Calculated properties

Ga5AsNSb3 [Cm] by DFT-r2SCAN (remark: doubtful: the cell and its end members may not have kept one structure) -> excess enthalpy over a mechanical mixture of Cm Ga5As2Sb3 and Cm Ga5N2Sb3 0.387 meV/atom